Computed values

With HSE06, we obtain for Ni9 Ti1 Y1 Zr1 (No. 160) ((0001)-plane biaxial strain: -1%) a calculated VBM–CBM gap of 0.00 eV.

Calculations on Ge2 S1 Se3 Sn2 (No. 139) (at 4 GPa) with HSE06 yield a calculated VBM–CBM gap of 0.00 eV.

With HSE06, we obtain for Ba2 S4 Si1 (No. 40) a calculated VBM–CBM gap of 4.13 eV.

Calculations on Al1 As2 Ga4 Sb3 (No. 44) with CAM-B3LYP yield a calculated VBM–CBM gap of 3.46 eV.

Calculations on Zr6GeBi2 (P-62c) with HSE06 yield a calculated VBM–CBM gap of 0.00 eV.

Calculations on MgHg2Zn3Te6 (P3m1) (-3.6% biaxial strain in the (10-10) plane, other dimensions held) with PBEsol yield a calculated VBM–CBM gap of 0.49 eV.

Calculations on Mo2 Nb1 S3 Se3 (No. 156) with HSE06+D3(BJ) yield a calculated VBM–CBM gap of 0.00 eV.

With HSE06, we obtain for Au1 Co1 Ge2 Pt2 (No. 187) a calculated VBM–CBM gap of 0.00 eV.